orthorhombic Pd2RhAs6 [Pbca] / r2SCAN / modulus of rigidity: 50 GPa / Young's modulus: 133 GPa
Ni3Rh2CdGa4Pb [P4/nmm], (001) surface, slab: large / RPBE / E_ads(H) from RPBE: 0.63 eV
La38As31Te10 [C2/m] / r²SCAN+rVV10 / density ρ: 5.94 g/cc / energy relative to the most stable decomposition products: 37 meV/atom / E_coh: 5.37 eV per atom / electronic density of states at the Fermi level N(E_F): 0.08 per eV per atom
rhombohedral Ru7Ti6Sc [R-3], (10-11) surface plane / r2SCAN / work function: 3.56 eV
rhombohedral Pt2PdBa [R-3m] / PBEsol / volume: 19.6 Å³/atom
hexagonal Be5CuHf3 [P-62m] / r2SCAN / average vacancy-set energy: 2.20 eV
Li2PtSi3 [P63/mmc], (10-11) surface / r2SCAN / E_surf: 1.15 J/m^2
monoclinic HgH3F3O [P21/m], (100) surface plane / HSE06, as a correction to r²SCAN+rVV10 / ionization energy I from DFT-HSE06: 9.62 eV / depth of the HSE06 conduction band edge below the vacuum level at the most stable surface: 5.05 eV
hexagonal Ti4C3As [P63/mmc] / r2SCAN / modulus of rigidity: 119 GPa / Young's modulus: 300 GPa
triclinic Cd3Na14Sb4O20 [P1] / r2SCAN / modulus of rigidity: 43 GPa / Young's modulus: 110 GPa
tetragonal In14HfSb15 [I-4] / HSE06 / calculated band gap: 0.00 eV
TiTa5Re10N24 [C2/m] / PBEsol, harmonic / lowest Γ-point optical phonon frequency (PBEsol, negative if imaginary): 51 1/cm / ω_max(Γ) (PBEsol, no NAC): 836 1/cm / lowest phonon frequency at cell-doubling q-points (PBEsol, negative if imaginary): -81 1/cm / PBEsol frequency of the most unstable phonon mode (negative, or 0 if no mode is unstable): -81 1/cm / maximum lattice vibrational frequency at the PBEsol level: 836 1/cm
tetragonal In2RaTe4 [I422] / r²SCAN+rVV10 / calculated minimum direct band gap: 1.50 eV
PbCeGe2O8 [I-4] / r2SCAN / modulus of rigidity: 53 GPa / Young's modulus: 144 GPa
B3 ZnO / r2SCAN / electronic dielectric permittivity ε_el (r2SCAN meta-GGA): 4.49; vs experimental value: ZnO (P63mc): electronic permittivity 3.7 (optical frequencies)
Mn3Nb8O16 [P-1] / r2SCAN / bulk modulus: 126 GPa